{"formula": "B2 O5 Zn2", "sg": "#2", "case": "no spin", "xc": "r2SCAN", "calculated bandgap [eV]": 4.40}
{"formula": "Cs2HfO3", "sg": "C2/m", "xc": "r2SCAN+rVV10", "E_f [eV per atom]": -2.55}
{"formula": "Be4 Co2 Lu1", "sg": "#136", "xc": "r2SCAN", "calculated bandgap [eV]": 0.00}
{"formula": "KLaCu2As2", "sg": "C2/m", "xc": "r2SCAN", "E_f [eV per atom]": -0.79}
{"formula": "Co2PdS3", "sg": "P42/mmc", "xc": "r2SCAN+rVV10 fit to orders, mean field", "MFA antiferromagnetic transition temperature T_N by energy-mapping analysis [K]": 537}
{"formula": "Na4SrSeI4", "sg": "I-4", "xc": "r2SCAN", "total magnetic moment per atom [μ_B/atom]": 0.00}
{"formula": "Al1 H1 Mn1 Ni6", "sg": "#99", "xc": "r2SCAN", "total magnetic moment per atom [μ_B/atom]": 0.68}
{"formula": "Au1 Cs1 Se3 Zn2", "sg": "#17", "xc": "r2SCAN", "total magnetic moment per atom [μ_B/atom]": 0.00}
{"formula": "Be1 Ni3 Y1", "sg": "#221", "xc": "r2SCAN", "maximum local moment m_max [Bohr magnetons]": 0.15, "magnetization [T]": 0.08, "magnitude of the spin polarisation P at the Fermi energy [%]": 19}
{"formula": "Ba1 Br1 P1 Sr1", "sg": "#160", "xc": "DD-RSH-CAM with spin-orbit coupling", "calculated bandgap [eV]": 2.67}
{"formula": "F6 Tb1 Tl1", "sg": "#38", "case": "ion: F, by: vacancy", "xc": "the learned potential PET-OMat (on structures that it relaxed and DFT didn't)", "MLIP energy barrier for fluorine migration via the vacancy mechanism [eV]": 0.21, "activation energy for fluorine migration in all three dimensions by the vacancy mechanism, from a machine-learned interatomic potential [eV]": 0.32}
{"formula": "F1 Na1", "sg": "#221", "xc": "r2SCAN+D3", "total magnetic moment per atom [μ_B/atom]": 0.00}